Calculated properties

self-trapped holes (a peroxide at charge +2) in amorphous In-Ga-Zn oxide (In:Ga:Zn = 2:1:3), electron chemical potential at the CBM, pristine-film reference
functional: DFT (r2SCAN)
remark: a learned potential made the glass; not checked against measurements, and a related check on crystals missed
σ(E_form) across sites, EF = E_VBM, charge +2: 0.29 eV

self-trapped holes (a peroxide at charge +2) in amorphous InGaZnO4 of low density (5.53 g/cm³), electron chemical potential at the CBM, pristine-film reference
functional: hybrid DFT (HSE06)
remark: a learned potential made the glass; not checked against measurements, and a related check on crystals missed
σ(E_form) across sites, EF = E_VBM, charge +2: 0.47 eV